{"compound": "rhombohedral KNbO₃", "space_group": "#160", "system": "Ta substitutional on K, 1 in 7", "method": "HSE06", "remark": "doubtful: it includes the strain energy of another functional's geometry", "substitutional energy [eV]": 3.36}
{"compound": "YFeF₆ (001)", "space_group": "#225", "system": "8.2 Å film", "method": "PBEsol", "surface energy [J m-2]": 0.49}
{"compound": "Nb2NiSi2", "space_group": "Immm", "method": "r2SCAN+rVV10", "near-Fermi-level density of states (DOS, window half-width ≈ 0.4 eV) [states/eV per atom]": 0.314}
{"compound": "D022 TaAl3", "space_group": "I4/mmm", "system": "Pd substituting for Al (site 2 of 2), 1 in 27", "method": "optB86b-vdW", "near-Fermi-level density of states (DOS, window half-width ≈ 0.4 eV) [states/eV per atom]": 0.276}
{"compound": "Ag₃SbTe₄", "space_group": "#12", "method": "r2SCAN+SOC", "near-Fermi-level density of states (DOS, window half-width ≈ 0.4 eV) [states/eV per atom]": 0.420}
{"compound": "InSb₂Te₄", "system": "neutral In vacancy in a sheet, 28-atom cell", "method": "WC", "near-Fermi-level density of states (DOS, window half-width ≈ 0.4 eV) [states/eV per atom]": 0.292}
{"compound": "CrAs₂ (100)", "space_group": "#12", "system": "15.3 Å film", "method": "vdW-DF2", "work function φ [eV]": 4.83}
{"compound": "BaP₁₀", "space_group": "#36", "system": "Sb substitutional on P (site 6 of 8), 1 in 60", "method": "HSE06", "theoretical largest Eg near the Fermi energy [eV]": 1.787, "theoretical highest occupied to lowest unoccupied eigenvalue gap [eV]": 1.787}
{"compound": "CsGaP", "space_group": "Immm", "method": "PBEsol", "θD from elastic constants [K]": 191.2}
{"compound": "CrAl3", "space_group": "P63/mmc", "system": "(0001) surface, 6.8 Å film", "method": "PBEsol+SOC", "theoretical Eg [eV]": 0.00}
{"compound": "Ta3NbZn12", "space_group": "P-6m2", "method": "r2SCAN+D3(BJ)-ATM+SOC", "near-Fermi-level density of states (DOS, window half-width ≈ 0.4 eV) [states/eV per atom]": 0.501}
{"compound": "HfZr₄C₄N", "space_group": "#139", "method": "MACE-MPA-0 (machine-learned potential)", "lowest optical-branch frequency at the BZ center (negative for an imaginary mode) [cm⁻¹]": 107.4}
{"compound": "MgGeN₂", "space_group": "#14", "method": "PET-OMat-S+D3(BJ) (machine-learned potential)", "polycrystalline shear modulus in the Voigt-Reuss-Hill approximation [GPa]": 68.04, "VRH-averaged elastic modulus E [GPa]": 175.0, "Poisson's ratio νH in the Hill approximation": 0.286, "longitudinal wave velocity of the polycrystalline aggregate [km s⁻¹]": 7.373, "aggregate shear-wave velocity VS [km s⁻¹]": 4.037, "θD from elastic constants [K]": 578.6}
{"compound": "NaFeO₆I", "space_group": "#149", "method": "HSE06", "net magnetic moment μ [μB/atom]": 0.22}
{"compound": "Mg₈Rh₂Au (001)", "space_group": "#12", "system": "18.5 Å film", "method": "LDA", "near-Fermi-level density of states (DOS, window half-width ≈ 0.2 eV) [states/eV per atom]": 0.425}
{"compound": "LaTaN₂O", "space_group": "#11", "system": "C substitutional on N (4-fold site), 1 in 12", "method": "PET-OMat-S+D3(BJ) (machine-learned potential)", "substitutional energy [eV]": 4.22}
{"compound": "Pt₂PdB (100)", "space_group": "#63", "system": "8.4 Å film", "method": "HSE06", "remark": "doubtful: it includes the strain energy of another functional's geometry", "surface energy [J m-2]": 1.66}
{"compound": "VSeSN₃Cl₂", "space_group": "#2", "method": "HSE06+D3", "volume [Å3/atom]": 19.8}
{"compound": "Cu₃Si", "space_group": "#59", "system": "Ag substitutional on Cu (site 1 of 2), 1 in 24", "method": "HSE06", "remark": "doubtful: it includes the strain energy of another functional's geometry", "substitutional energy [eV]": 0.70}
{"compound": "Nb₁₀C₇ (110)", "space_group": "#12", "system": "9.7 Å film", "method": "HSE06", "remark": "doubtful: it includes the strain energy of another functional's geometry", "surface energy [J m-2]": 3.81}
{"compound": "La2TaNbO8", "space_group": "Cm", "method": "HSE06", "density [g/cm3]": 6.899, "mean nearest-neighbour (NN) spacing [Å]": 2.014, "unit cell dimension a [Å]": 14.74, "lattice constant b [Å]": 3.932, "unit-cell edge length c [Å]": 5.646, "conventional unit-cell parameter β [deg]": 90.20}
{"compound": "Ta2Pt2Se5Te3", "space_group": "P3m1", "system": "P substituting for Se (site 5 of 5), 1 in 20", "method": "r2SCAN+D3(BJ)", "substitutional energy [eV]": 0.51}
{"compound": "Ti₃Ga (100)", "space_group": "#59", "system": "6.9 Å film", "method": "MS-B86bl", "remark": "doubtful: it includes the strain energy of another functional's geometry", "surface energy [J m-2]": 1.99}
{"compound": "Ta6TeS3", "space_group": "Amm2", "method": "r2SCAN+D3(BJ)", "density [g/cm3]": 11.54, "mean nearest-neighbour (NN) spacing [Å]": 2.597, "unit cell dimension a [Å]": 4.700, "lattice constant b [Å]": 4.698, "unit-cell edge length c [Å]": 17.07, "average bond length from Te to its 5 closest atoms [Å]": 2.980}